Calculated properties

compound, case, method, remark, +1/0 trap level above the Si0.75Ge0.25 valence band edge [eV], 0/-1 trap level above the Si0.75Ge0.25 valence band edge [eV]
interstitial H near the interface of SiO2 on Si0.75Ge0.25(110) strained to Si, "0.3 Å into the Si0.75Ge0.25 from interface 1, bonded to 2 Si at charge +1, bonded to 1 Si at charge -1", r²SCAN, one site in one model; a metastable level in HSE06; its rebonding leaves an atom further out short of a bond; the same calculation in HSE06 missed its lab check, 0.52, 0.04